PBEsol on HSE06 geometries run on 4H-SiC in P63mc, B on Si's site next to a vacancy of C, 4H polytype, charge 0, spin 1/2, on the hexagonal site of C and the quasi-cubic site of Si, about Cs symmetry, nucleus: C with 4 Si at 1.88 to 1.89 Å, 4.83 Å from the atom with the most spin, mean of 2 alike finished: ¹³C Fermi contact term a = 22.4 MHz, ¹³C anisotropic hyperfine parameter b (A∥ = a + 2b) = 2.57 MHz, site spin magnetisation (Voronoi-cell integration) = 0.031 electrons